Calculated properties

[ωB97M-V//r2SCAN+rVV10] amorphous Al2O3 with 7.2 F per nm², with adsorbed HF, coverage 0.90 per nm², intact (remark: not checked against measurements; one small patch, and a learned potential made the glass; the surface is metastable, as it has a lower form; at best metastable, as a reacted form is lower in r2SCAN+rVV10; a bond of the surface opens): adsorption energy E_ads (negative = exothermic) = -0.90 eV